At the MACE-MPA-0 (machine-learned potential) level, Ag2BaP2 in I4/mmm, No. 139 shows a K0 of 67 GPa.
According to PET-OMAD-S (machine-learned potential), AgGa2Mo in P4/mmm, No. 123 has a K0 of 146 GPa.
At the PET-OMat-S (machine-learned potential) level, AgHf2Ni in Fm-3m, No. 225 shows a K0 of 130 GPa.
According to HSE, C2Cr2Sr in I4/mmm, No. 139 has a K0 of 92 GPa.
At the PET-OMAD-S (machine-learned potential) level, Rb2HgSnTe4 in I-42m shows a K0 of 16 GPa.
At the r²SCAN level, molybdenum triboride in R-3m, No. 166 shows a K0 of 279 GPa.
According to SevenNet-l3i5 (machine-learned potential), Rb2AlF6 in P-3m1 has a K0 of 24 GPa.
According to GGA-PBEsol, CMgY3 in Pm-3m, No. 221 has a K0 of 69 GPa.